Computed values

Formula; Symmetry; Case; Functional; Remark; Vertical emission energy if radiative (electron capture at charge +6) [eV]
monoclinic zirconium oxide; P2₁/c; Te_{O} center, O site in a shell of 4 Zr, mean radius 2.21 Å, charge states +6 and +5 with net moments of 0 μB and 1 μB respectively; hybrid DFT (HSE06); "it has rearranged away from the named sites; one charge is never the lowest (negative U); an unsure charge correction; such energies were too low in their lab check"; 1.64